Crystal & System & Theory & Ru–C separation at the saddle point for the bond that breaks [Å] & Lower bound on the magnitude of the imaginary vibrational frequency at the transition state [cm⁻¹] \\
\hline
clean Ru(0001) & reaction Ru(acac)2(CO)2 → Ru(acac)2(CO)* + CO* (Ru(acac)2(CO)2 = bis(acetylacetonato)dicarbonylruthenium), slab cell with a surface area of 1.57 nm² & r2SCAN+rVV10 & 2.91 & 81 \\